Within DFT-HSE06, ScPdSi (P-62m) (remark: doubtful: it includes the strain energy of another functional's geometry) is found to have a formation energy of -1.10 eV atom⁻¹.